Computed values

Within PBE0, Cs2MgHgF6 (Fm-3m, No. 225) is found to have a net magnetic moment μ of 0.00 μB/atom.
Within r²SCAN, Fe2IrSi (R-3m, No. 166) is found to have a net magnetic moment μ of 1.33 μB/atom.
LaB2N3 (P-62m, No. 189) was studied in r²SCAN, where its net magnetic moment μ equals 0.00 μB/atom.
caesium auride (Fm-3m, No. 225) was studied in r²SCAN, where its net magnetic moment μ equals 0.00 μB/atom.